Computed values

HSE06 gives the (100) surface of InSnBi (space group I4mm) (9.0 Å film) a calculated E$_{gap}$ of 0.00 eV. r2SCAN predicts that an Au$_{Cu}$ center in Al$_{4}$CuPdY$_{2}$ (space group Amm2, #38) (1 in 4) has an energy of substitution of -0.96 eV. AM05 gives a neutral V$_{Te}$ center (site 2 of 2) in ordered PbS$_{0.375}$Se$_{0.125}$Te$_{0.5}$ (space group R$\bar{3}$m, #166) (32-atom cell, from the pure elements) (remark: doubtful: it includes the strain energy of another functional's geometry) an E$_{f}$ of 2.27 eV. PBEsol gives a Ge$_{Ga}$ center (14-fold site) in Ga$_{3}$RuY (space group Pm$\bar{3}$m, #221) (1 in 18) an energy of substitution of -0.38 eV. PET-OMat-S (machine-learned potential) gives a (001) slab of Sn$_{3}$Nb$_{2}$ (space group Cmce, #64) (10.6 Å film) a surface energy per unit area of 1.29 J m-2. PBEsol gives VTi$_{2}$C$_{3}$ (space group I4/mmm, #139) a bulk modulus B$_{0}$ of 286 GPa. r2SCAN gives ZnCd$_{5}$SeTe$_{5}$ (space group Cm, #8) a calculated width of the largest electronic gap close to E$_{F}$ of 0.907 eV and a calculated E$_{gap}$ (HOMO-LUMO) of 0.907 eV. r2SCAN predicts that a neutral V$_{Au}$ center in AuNi$_{2}$Sc (space group P4/mmm, #123) (32-atom cell, from the pure elements) (remark: doubtful) has an E$_{f}$ of 2.12 eV. LDA gives a (10$\bar{1}$0) slab of Cr$_{4}$Mo$_{3}$V$_{2}$ (space group P$\bar{3}$m1, #164) (10.9 Å film) a near-Fermi-level density of states (DOS, window half-width ≈ 0.2 eV) of 0.792 states/eV per atom. HSEsol predicts that Co$_{2}$YbSi$_{2}$ (space group Fmmm, #69) has a calculated E$_{gap}$ of 0.00 eV. PBEsol predicts that a film, in (001) orientation, of Ga$_{2}$Ti (about 12 Å thick) has a lattice parameter along the a axis of 3.881 Å, a b of 3.881 Å, a mean nearest-neighbour distance of 2.675 Å and a vertical distance between the top and bottom atoms of 10.47 Å. rVV10 gives a nanosheet of ReWSe$_{4}$ (space group Pmmn, #59) (2 layers) a near-Fermi-level density of states (DOS, window half-width ≈ 0.2 eV) of 0.439 states/eV per atom.